{"formula": "As2CdNa4", "sg": "No. 166", "case": "biaxially strained by -1.2% in the (0001) plane", "xc": "TASK", "average electron effective mass [m_0]": 0.26}
{"formula": "Cu2GeS2Te", "sg": "Imm2", "xc": "evGW@r2SCAN", "theoretical Eg [eV]": 0.7}
{"formula": "FeLiO2", "sg": "No. 141", "case": "AFM ↑↓↑↓", "xc": "GGA-PBEsol", "remark": "doubtful", "maximum local spin moment [Bohr magnetons]": 2.589, "relative energy ΔE (FM start = 0) [meV per Fe atom]": 111.3, "expt.": "FeLiO2 (tetragonal, I41/amd): ordered moment 4.5 μB (for Fe, 77 K)"}
{"formula": "Co4Ir2MoW", "sg": "No. 38", "xc": "GGA-PBEsol", "B0 [GPa]": 317}
{"formula": "COSe", "sg": "No. 160", "xc": "rVV10", "remark": "without LO-TO splitting", "highest optical phonon frequency at Γ [1/cm]": 1916}
{"formula": "1T-SiTe2", "sg": "P-3m1", "case": "+1.2% uniaxial strain along [1-100]", "xc": "MN15-L", "DOS within ~0.2 eV of EF [states/eV per atom]": 0.340, "average vF [10⁵ m/s]": 4.581}
{"formula": "Fe2GeLa", "sg": "No. 194", "xc": "WC", "remark": "doubtful: it includes the strain energy of another functional's geometry", "enthalpy of formation [eV atom⁻¹]": -0.2}
{"formula": "Na2GaBO4", "sg": "I-4", "xc": "r²SCAN", "average electron effective mass [m_0]": 0.45}
{"formula": "Ba2CuO3", "sg": "No. 71", "case": "uniaxial strain ε = +2.4% along [010]", "xc": "r²SCAN", "DOS within ~0.2 eV of EF [states/eV per atom]": 0.117, "strain energy per atom [meV/atom]": 3.278, "uniaxial stress (tension positive) [GPa]": 2.727}
{"formula": "AlGaIn6O8Pt", "sg": "No. 216", "xc": "EV93", "theoretical Eg (direct) [eV]": 1.258}
{"formula": "AsNaZn", "sg": "No. 194", "xc": "vdW-DF3-opt2", "theoretical Eg (direct) [eV]": 0.265}
{"formula": "AmBrO", "case": "nanosheet, +1.5% equibiaxial in-plane strain", "xc": "PBEsol+U", "IP [eV]": 6.6}
{"formula": "AlFe3GeSi", "sg": "No. 99", "xc": "AM05", "DOS within ~0.4 eV of EF [states/eV per atom]": 0.691}
{"formula": "C8H6Te2", "sg": "No. 14", "xc": "rVV10", "theoretical Eg [eV]": 1.7}
{"formula": "AgAsNP", "sg": "No. 1", "xc": "LDA", "remark": "doubtful: it includes the strain energy of another functional's geometry", "enthalpy of formation [eV atom⁻¹]": 0.0}
{"formula": "bcc Ar", "sg": "No. 229", "xc": "HSE06+BSE", "binding energy of the first direct exciton [eV]": 2.477, "photon energy of the first optically allowed exciton resonance [eV]": 7.708, "refractive index at λ = 589 nm from the Bethe–Salpeter equation": 1.395, "expt.": "Ar (solid, Fm-3m): exciton binding energy 2.08 eV (20 K, n = 1 exciton, including central cell correction, vacuum ultraviolet reflectance), refractive index 1.29 (20 K)"}
{"formula": "Pd6Se", "sg": "No. 166", "case": "under uniaxial strain of +2% in the [1-100] direction, other dimensions fixed", "xc": "GGA-PBEsol", "theoretical Eg [eV]": 0.0}
{"formula": "BaHf2O6Pb", "sg": "No. 225", "xc": "GGA-PBEsol", "average electron effective mass [m_0]": 0.36}
{"formula": "AlO8TlW2", "sg": "No. 164", "xc": "MACE-MPA-0 (machine-learned potential)", "C44 [GPa]": 17.75, "Hill-averaged Poisson ratio": 0.206, "longitudinal sound speed in the polycrystalline material [km/s]": 3.486, "vt (polycrystal) [km/s]": 2.122, "ΘD (elastic) [K]": 268.5}
{"formula": "Cu4ZnHgSn2Se6Te2", "sg": "Cm", "case": "+3% uniaxial strain along [010]", "xc": "r²SCAN", "length of lattice vector a [Å]": 11.46, "cell length b [Å]": 8.540, "cell length c [Å]": 8.342, "density [g cm⁻³]": 6.048, "mean distance to the closest neighbouring atom [Å]": 2.487, "min. Sn–1NN distance [Å]": 2.574}
{"formula": "R-Nb2O5", "sg": "C2/m", "case": "-0.75% biaxial strain in the (100) plane", "xc": "HSE", "theoretical Eg [eV]": 3.8, "expt.": "unstrained Nb2O5 (phase not stated): band gap 3.4 eV (approximate)"}
{"formula": "NbF5", "sg": "P4/n", "case": "at 4.5 GPa", "xc": "HSE06+D3", "average electron effective mass [m_0]": 2.49}
{"formula": "stillwellite-type BO5PPb", "xc": "r²SCAN", "theoretical Eg [eV]": 5.0}
{"formula": "alpha-FSY", "xc": "G0W0+BSE", "median photon energy of the optical transitions [eV]": 7.376}